Computed values

Compound, Space group, System, Method, Result
trigonal AgPbIrH₆, "P3m1, #156", -, r2SCAN meta-GGA, electron band mass 0.68 m₀
SrFeCoSi2, I-4m2, +2.25% biaxial strain in the (001) plane, rSCAN, computed energy gap 0.00 eV